When the (11-20) surface of KLiS [P63/mmc] (4.2 Å film) is calculated with r2SCAN+D3(BJ)-ATM, the calculated band-gap energy is 2.6 eV.
We ran PET-OMat-S (machine-learned potential) on the (100) monoclinic InMg₆Ba₂ surface [#12] (film 5.3 angstroms in thickness) and found that its surface energy γ is 0.4 J/m^2.
When the (10-10) surface of SrMgAg2Ga2 [P-3m1] (11.6 Å film) is calculated with AM05 (remark: doubtful: it includes the strain energy of another functional's geometry), the surface energy γ is 1.1 J/m^2.
When substitutional Ba on the Cs site (Ba(Cs)) (site 2 of 2) in tetragonal FeCsF₄ [#129] (sublattice concentration 1/4) is calculated with PBEsol (remark: not the ground state), the net μ_spin per cell is 19 Bohr magnetons and the maximum site-projected spin moment is 4.063 Bohr magnetons.
When a sheet of Sn2PtS6 [R-3] (2 layers) is calculated with r2SCAN+D3(BJ), the calculated E_g (direct) is 2.092 eV.
We ran PET-MAD-S 1.6 (machine-learned potential) on the (100) orthorhombic PtTe₅ surface [#65] (film 4.1 angstroms in thickness) and found that its surface energy γ is 0.4 J/m^2.
We ran r2SCAN on a neutral O vacancy (V(O)) (2-fold site) in alpha-FeSO₄ (supercell size: 36 atoms) and found that its average outward relaxation of the first-neighbor shell around the defect is -0.151 Å and its largest atomic shift in the host crystal is 0.160 Å.
When tetragonal Pt₈Nb [#139] is calculated with SevenNet-l3i5 (machine-learned potential), the elastic constant C44 is 65.11 GPa, the isotropic Poisson ratio (VRH) is 0.395, the isotropic aggregate V_P is 4.008 km/s, the polycrystalline transverse sound velocity is 1.669 km/s and the Debye characteristic temperature from elastic data is 223.4 K.
We ran r2SCAN+rVV10 on the (110) surface of LiMgPdSn [F-43m] (4.5 Å film) and found that its workfunction is 3.9 eV.
We ran r2SCAN-L on orthorhombic PtCoO₃ [#65] and found that its net magnetization is 0.4 μ_B/atom.
We ran HSE06 on substitutional Ge on the P site (Ge(P)) in epsilon-VPO₅ [#9] (sublattice concentration 1/4) (remark: doubtful: it includes the strain energy of another functional's geometry) and found that its ΔE_sub is 5.4 eV.
We ran HSE06 on the (112̄0) hexagonal MoTaN₂ surface [#187] (film 7.2 angstroms in thickness) and found that its near-Fermi-level density of states (DOS, window half-width ≈ 0.2 eV) is 0.420 states/eV per atom.
We ran r2SCAN+rVV10 on orthorhombic WV₂Si₆ [#21] (remark: doubtful: it includes the strain energy of another functional's geometry) and found that its heat of formation is -0.4 eV atom⁻¹.
When cubic ordered Li₂Te₀.₂₅S₀.₇₅ [#221] is calculated with LDA, the CBM effective mass is 0.39 m₀.
When monoclinic Ga₂MnO₄ [#12] is calculated with PBEsol (remark: not the ground state), the softest optical mode frequency at q = 0 (negative if unstable) is 64.95 1/cm.
We ran r2SCAN+SOC on a neutral W antisite on the Ti site (W(Ti)) in rhombohedral W₆Ti [#166] (Ti-rich case, periodic cell with 28 atoms) (remark: doubtful) and found that its E_f is 0.3 eV.